According to r2SCAN meta-GGA, InGa5Bi6 (P3m1) (at 8 GPa) has a volume change of -13.04 %.
According to r2SCAN meta-GGA, trigonal In3AlAs2Sb2 (#156) (at 4 GPa) has a volume change of -6.497 %.
At the HSE06 hybrid DFT level, rhombohedral NiSnF6 (#148) (at 2.5 GPa) shows a volume change of -9.604 %.
At the r2SCAN meta-GGA level, Al4Sb3As (R-3m) (at 6 GPa) shows a volume change of -6.990 %.
At the r2SCAN+rVV10 level, trigonal Hf3TiSe5Te3 (#156) (at 2 GPa) shows a volume change of -5.340 %.
According to r2SCAN meta-GGA, trigonal AlB2N3 (#156) (at 3 GPa) has a volume change of -0.997 %.
According to r2SCAN meta-GGA, wulfenite (PbMoO4) (I41/a) (at 3 GPa) has a volume change of -3.615 %.
According to r2SCAN meta-GGA, hexagonal ScTe (#194) (at 1.5 GPa) has a volume change of -2.098 %.
According to HSE06 hybrid DFT, MgCd2S2Te (P3m1) (at 1.5 GPa) has a volume change of -2.817 %.
At the r2SCAN meta-GGA level, tetragonal HfRu2B2 (#139) (at 12 GPa) shows a volume change of -4.162 %.
According to r2SCAN meta-GGA, trigonal In2GaN3 (#164) (at 15 GPa) has a volume change of -6.259 %.
At the r2SCAN meta-GGA level, SnGeSSe (R3m) (at 1 GPa) shows a volume change of -3.404 %.
At the HSE06+D3 level, CO2 (P42/mnm) (at 6 GPa) shows a volume change of -26.41 %.
According to r2SCAN meta-GGA, CuPS3 (P42/mnm) (at 6 GPa) has a volume change of -14.15 %.
According to r2SCAN meta-GGA, rhombohedral AlBP2 (#160) (at 4.5 GPa) has a volume change of -3.762 %.
According to r2SCAN meta-GGA, hexagonal Na3Sr3AsSb2 (#189) (at 3 GPa) has a volume change of -7.439 %.